First-principles data

According to DFT-r2SCAN, HfTiW14 in Cmmm has a real permittivity ε′ at 633 nm of -1.9 and an ε2 at 633 nm of 25.